Calculated properties

According to PET-MAD, harmonic, on a structure that the potential relaxed and DFT didn't, HfWO5 (P-1) has a frequency of the softest zone-centre optic mode with a machine-learning interatomic potential (negative when imaginary) of 21 cm-1, a highest Γ-point phonon frequency without LO-TO splitting (machine-learning potential) of 1018 cm-1, a lowest phonon frequency at cell-doubling wavevectors from a machine-learning potential (negative if imaginary) of 10 cm-1, a largest imaginary phonon frequency from a machine-learning potential (given as negative, 0 if none) of 0 cm-1, a MLIP maximum phonon frequency of 1034 cm-1 and an average phonon frequency from a machine-learning interatomic potential of 374 cm-1.
According to PET-MAD, harmonic, on a structure that the potential relaxed and DFT didn't, RuAu3P3 (P-1) has a frequency of the softest zone-centre optic mode with a machine-learning interatomic potential (negative when imaginary) of 20 cm-1, a highest Γ-point phonon frequency without LO-TO splitting (machine-learning potential) of 468 cm-1, a lowest phonon frequency at cell-doubling wavevectors from a machine-learning potential (negative if imaginary) of 11 cm-1, a largest imaginary phonon frequency from a machine-learning potential (given as negative, 0 if none) of 0 cm-1, a MLIP maximum phonon frequency of 468 cm-1 and an average phonon frequency from a machine-learning interatomic potential of 193 cm-1.
According to PET-MAD, harmonic, on a structure that the potential relaxed and DFT didn't, Zn3InN3 (P-4m2) has a frequency of the softest zone-centre optic mode with a machine-learning interatomic potential (negative when imaginary) of 22 cm-1, a highest Γ-point phonon frequency without LO-TO splitting (machine-learning potential) of 682 cm-1, a lowest phonon frequency at cell-doubling wavevectors from a machine-learning potential (negative if imaginary) of 19 cm-1, a largest imaginary phonon frequency from a machine-learning potential (given as negative, 0 if none) of 0 cm-1, a MLIP maximum phonon frequency of 687 cm-1 and an average phonon frequency from a machine-learning interatomic potential of 297 cm-1.
According to PET-OMat, harmonic, on a structure that the potential relaxed and DFT didn't, CuAuCrO5 (Cmme) has a frequency of the softest zone-centre optic mode with a machine-learning interatomic potential (negative when imaginary) of 69 cm-1, a highest Γ-point phonon frequency without LO-TO splitting (machine-learning potential) of 936 cm-1, a lowest phonon frequency at cell-doubling wavevectors from a machine-learning potential (negative if imaginary) of 23 cm-1, a largest imaginary phonon frequency from a machine-learning potential (given as negative, 0 if none) of 0 cm-1, a MLIP maximum phonon frequency of 950 cm-1 and an average phonon frequency from a machine-learning interatomic potential of 362 cm-1.
At the PET-MAD, harmonic, on a structure that the potential relaxed and DFT didn't level, Nb3N4 (Cmcm) shows a frequency of the softest zone-centre optic mode with a machine-learning interatomic potential (negative when imaginary) of 67 cm-1, a highest Γ-point phonon frequency without LO-TO splitting (machine-learning potential) of 689 cm-1, a lowest phonon frequency at cell-doubling wavevectors from a machine-learning potential (negative if imaginary) of 36 cm-1, a largest imaginary phonon frequency from a machine-learning potential (given as negative, 0 if none) of 0 cm-1, a MLIP maximum phonon frequency of 691 cm-1 and an average phonon frequency from a machine-learning interatomic potential of 374 cm-1.
At the PET-MAD, harmonic, on a structure that the potential relaxed and DFT didn't level, WAsO4 (C2/m) shows a frequency of the softest zone-centre optic mode with a machine-learning interatomic potential (negative when imaginary) of 45 cm-1, a highest Γ-point phonon frequency without LO-TO splitting (machine-learning potential) of 920 cm-1, a lowest phonon frequency at cell-doubling wavevectors from a machine-learning potential (negative if imaginary) of 9 cm-1, a largest imaginary phonon frequency from a machine-learning potential (given as negative, 0 if none) of 0 cm-1, a MLIP maximum phonon frequency of 993 cm-1 and an average phonon frequency from a machine-learning interatomic potential of 355 cm-1.
At the a learned potential, harmonic, on a structure that the potential relaxed and DFT didn't level, Y4AgGa3 (Imma) shows a frequency of the softest zone-centre optic mode with a machine-learning interatomic potential (negative when imaginary) of 3 cm-1, a highest Γ-point phonon frequency without LO-TO splitting (machine-learning potential) of 207 cm-1, a lowest phonon frequency at cell-doubling wavevectors from a machine-learning potential (negative if imaginary) of -1 cm-1 and a MLIP maximum phonon frequency of 207 cm-1.
At the PET-MAD, harmonic, on a structure that the potential relaxed and DFT didn't level, LaNbSn2 (Cmcm) shows a frequency of the softest zone-centre optic mode with a machine-learning interatomic potential (negative when imaginary) of 27 cm-1, a highest Γ-point phonon frequency without LO-TO splitting (machine-learning potential) of 218 cm-1, a lowest phonon frequency at cell-doubling wavevectors from a machine-learning potential (negative if imaginary) of 11 cm-1, a largest imaginary phonon frequency from a machine-learning potential (given as negative, 0 if none) of 0 cm-1, a MLIP maximum phonon frequency of 233 cm-1 and an average phonon frequency from a machine-learning interatomic potential of 108 cm-1.
According to PET-MAD, harmonic, on a structure that the potential relaxed and DFT didn't, Sr3O2(SO4) (P2_1/m) has a frequency of the softest zone-centre optic mode with a machine-learning interatomic potential (negative when imaginary) of -71 cm-1, a highest Γ-point phonon frequency without LO-TO splitting (machine-learning potential) of 1222 cm-1, a lowest phonon frequency at cell-doubling wavevectors from a machine-learning potential (negative if imaginary) of -71 cm-1, a largest imaginary phonon frequency from a machine-learning potential (given as negative, 0 if none) of -71 cm-1 and a MLIP maximum phonon frequency of 1240 cm-1.
According to PET-MAD, harmonic, on a structure that the potential relaxed and DFT didn't, LuMoGe (Pnma) has a frequency of the softest zone-centre optic mode with a machine-learning interatomic potential (negative when imaginary) of 77 cm-1, a highest Γ-point phonon frequency without LO-TO splitting (machine-learning potential) of 239 cm-1, a lowest phonon frequency at cell-doubling wavevectors from a machine-learning potential (negative if imaginary) of 48 cm-1, a largest imaginary phonon frequency from a machine-learning potential (given as negative, 0 if none) of 0 cm-1, a MLIP maximum phonon frequency of 239 cm-1 and an average phonon frequency from a machine-learning interatomic potential of 151 cm-1.
At the PET-MAD, harmonic, on a structure that the potential relaxed and DFT didn't level, RbInGeCl6 (P-1) shows a frequency of the softest zone-centre optic mode with a machine-learning interatomic potential (negative when imaginary) of 27 cm-1, a highest Γ-point phonon frequency without LO-TO splitting (machine-learning potential) of 320 cm-1, a lowest phonon frequency at cell-doubling wavevectors from a machine-learning potential (negative if imaginary) of 14 cm-1 and a MLIP maximum phonon frequency of 338 cm-1.
At the PET-MAD, harmonic, on a structure that the potential relaxed and DFT didn't level, CoHf2Se6 (P-3m1) shows a frequency of the softest zone-centre optic mode with a machine-learning interatomic potential (negative when imaginary) of 7 cm-1, a highest Γ-point phonon frequency without LO-TO splitting (machine-learning potential) of 271 cm-1, a lowest phonon frequency at cell-doubling wavevectors from a machine-learning potential (negative if imaginary) of 4 cm-1, a largest imaginary phonon frequency from a machine-learning potential (given as negative, 0 if none) of 0 cm-1, a MLIP maximum phonon frequency of 271 cm-1 and an average phonon frequency from a machine-learning interatomic potential of 147 cm-1.
According to PET-OMat, harmonic, on a structure that the potential relaxed and DFT didn't, Sr4TaP (P-3m1) has a frequency of the softest zone-centre optic mode with a machine-learning interatomic potential (negative when imaginary) of 2 cm-1, a highest Γ-point phonon frequency without LO-TO splitting (machine-learning potential) of 264 cm-1, a lowest phonon frequency at cell-doubling wavevectors from a machine-learning potential (negative if imaginary) of 1 cm-1, a largest imaginary phonon frequency from a machine-learning potential (given as negative, 0 if none) of 0 cm-1, a MLIP maximum phonon frequency of 264 cm-1 and an average phonon frequency from a machine-learning interatomic potential of 104 cm-1.
According to a learned potential, harmonic, on a structure that the potential relaxed and DFT didn't, BaV2O2F8 (P622) has a frequency of the softest zone-centre optic mode with a machine-learning interatomic potential (negative when imaginary) of -47 cm-1, a highest Γ-point phonon frequency without LO-TO splitting (machine-learning potential) of 1094 cm-1, a lowest phonon frequency at cell-doubling wavevectors from a machine-learning potential (negative if imaginary) of -48 cm-1, a largest imaginary phonon frequency from a machine-learning potential (given as negative, 0 if none) of -48 cm-1 and a MLIP maximum phonon frequency of 1094 cm-1.
According to PET-OMat, harmonic, on a structure that the potential relaxed and DFT didn't, Ba3FeTiN4 (C2/m) has a frequency of the softest zone-centre optic mode with a machine-learning interatomic potential (negative when imaginary) of 48 cm-1, a highest Γ-point phonon frequency without LO-TO splitting (machine-learning potential) of 886 cm-1, a lowest phonon frequency at cell-doubling wavevectors from a machine-learning potential (negative if imaginary) of 21 cm-1, a largest imaginary phonon frequency from a machine-learning potential (given as negative, 0 if none) of 0 cm-1, a MLIP maximum phonon frequency of 888 cm-1 and an average phonon frequency from a machine-learning interatomic potential of 268 cm-1.
According to PET-OMat, harmonic, on a structure that the potential relaxed and DFT didn't, YCrNbO6 (Pc) has a frequency of the softest zone-centre optic mode with a machine-learning interatomic potential (negative when imaginary) of 38 cm-1, a highest Γ-point phonon frequency without LO-TO splitting (machine-learning potential) of 824 cm-1, a lowest phonon frequency at cell-doubling wavevectors from a machine-learning potential (negative if imaginary) of 19 cm-1, a largest imaginary phonon frequency from a machine-learning potential (given as negative, 0 if none) of 0 cm-1, a MLIP maximum phonon frequency of 824 cm-1 and an average phonon frequency from a machine-learning interatomic potential of 359 cm-1.
According to PET-OMat, harmonic, on a structure that the potential relaxed and DFT didn't, V2NiCu (P2_1/m) has a frequency of the softest zone-centre optic mode with a machine-learning interatomic potential (negative when imaginary) of 16 cm-1, a highest Γ-point phonon frequency without LO-TO splitting (machine-learning potential) of 346 cm-1, a lowest phonon frequency at cell-doubling wavevectors from a machine-learning potential (negative if imaginary) of 8 cm-1, a largest imaginary phonon frequency from a machine-learning potential (given as negative, 0 if none) of 0 cm-1, a MLIP maximum phonon frequency of 346 cm-1 and an average phonon frequency from a machine-learning interatomic potential of 195 cm-1.
At the PET-OMat, harmonic, on a structure that the potential relaxed and DFT didn't level, La2TeO6 (P2_12_12_1) shows a frequency of the softest zone-centre optic mode with a machine-learning interatomic potential (negative when imaginary) of 63 cm-1, a highest Γ-point phonon frequency without LO-TO splitting (machine-learning potential) of 684 cm-1, a lowest phonon frequency at cell-doubling wavevectors from a machine-learning potential (negative if imaginary) of 40 cm-1, a largest imaginary phonon frequency from a machine-learning potential (given as negative, 0 if none) of 0 cm-1, a MLIP maximum phonon frequency of 686 cm-1 and an average phonon frequency from a machine-learning interatomic potential of 317 cm-1.
According to PET-OMat, harmonic, on a structure that the potential relaxed and DFT didn't, Cr2VO5 (P-1) has a frequency of the softest zone-centre optic mode with a machine-learning interatomic potential (negative when imaginary) of 175 cm-1, a highest Γ-point phonon frequency without LO-TO splitting (machine-learning potential) of 714 cm-1, a lowest phonon frequency at cell-doubling wavevectors from a machine-learning potential (negative if imaginary) of 96 cm-1, a largest imaginary phonon frequency from a machine-learning potential (given as negative, 0 if none) of 0 cm-1, a MLIP maximum phonon frequency of 778 cm-1 and an average phonon frequency from a machine-learning interatomic potential of 397 cm-1.
According to PET-MAD, harmonic, on a structure that the potential relaxed and DFT didn't, Mo3PN4 (R3m) has a frequency of the softest zone-centre optic mode with a machine-learning interatomic potential (negative when imaginary) of 54 cm-1, a highest Γ-point phonon frequency without LO-TO splitting (machine-learning potential) of 967 cm-1, a lowest phonon frequency at cell-doubling wavevectors from a machine-learning potential (negative if imaginary) of 27 cm-1, a largest imaginary phonon frequency from a machine-learning potential (given as negative, 0 if none) of 0 cm-1, a MLIP maximum phonon frequency of 967 cm-1 and an average phonon frequency from a machine-learning interatomic potential of 416 cm-1.
At the PET-MAD, harmonic, on a structure that the potential relaxed and DFT didn't level, Li3O (Pmmn) shows a frequency of the softest zone-centre optic mode with a machine-learning interatomic potential (negative when imaginary) of 4 cm-1, a highest Γ-point phonon frequency without LO-TO splitting (machine-learning potential) of 772 cm-1, a lowest phonon frequency at cell-doubling wavevectors from a machine-learning potential (negative if imaginary) of 2 cm-1, a largest imaginary phonon frequency from a machine-learning potential (given as negative, 0 if none) of 0 cm-1, a MLIP maximum phonon frequency of 818 cm-1 and an average phonon frequency from a machine-learning interatomic potential of 402 cm-1.
According to PET-MAD, harmonic, on a structure that the potential relaxed and DFT didn't, SrAl3B (P4mm) has a frequency of the softest zone-centre optic mode with a machine-learning interatomic potential (negative when imaginary) of 20 cm-1, a highest Γ-point phonon frequency without LO-TO splitting (machine-learning potential) of 1066 cm-1, a lowest phonon frequency at cell-doubling wavevectors from a machine-learning potential (negative if imaginary) of 10 cm-1, a largest imaginary phonon frequency from a machine-learning potential (given as negative, 0 if none) of 0 cm-1, a MLIP maximum phonon frequency of 1066 cm-1 and an average phonon frequency from a machine-learning interatomic potential of 288 cm-1.
According to PET-MAD, harmonic, on a structure that the potential relaxed and DFT didn't, Sn3SiO5 (C2) has a frequency of the softest zone-centre optic mode with a machine-learning interatomic potential (negative when imaginary) of 9 cm-1, a highest Γ-point phonon frequency without LO-TO splitting (machine-learning potential) of 1156 cm-1, a lowest phonon frequency at cell-doubling wavevectors from a machine-learning potential (negative if imaginary) of 4 cm-1, a largest imaginary phonon frequency from a machine-learning potential (given as negative, 0 if none) of 0 cm-1, a MLIP maximum phonon frequency of 1184 cm-1 and an average phonon frequency from a machine-learning interatomic potential of 342 cm-1.
At the PET-OMat, harmonic, on a structure that the potential relaxed and DFT didn't level, Cu3Sn2O5 (P1) shows a frequency of the softest zone-centre optic mode with a machine-learning interatomic potential (negative when imaginary) of 9 cm-1, a highest Γ-point phonon frequency without LO-TO splitting (machine-learning potential) of 694 cm-1, a lowest phonon frequency at cell-doubling wavevectors from a machine-learning potential (negative if imaginary) of -50 cm-1, a largest imaginary phonon frequency from a machine-learning potential (given as negative, 0 if none) of -50 cm-1 and a MLIP maximum phonon frequency of 708 cm-1.